{"compound": "AlB2-type terbium diboride", "method": "r²SCAN", "remark": "metallic, and in good metals electrons carry most of the heat", "bulk-to-shear modulus ratio": 1.10, "speed of longitudinal sound waves [km s⁻¹]": 6.76, "transverse elastic wave velocity vt [km s⁻¹]": 4.33, "average sound velocity [km s⁻¹]": 4.76, "ΘD [K]": 614, "minimum lattice thermal conductivity [W/(m·K)]": 1.6}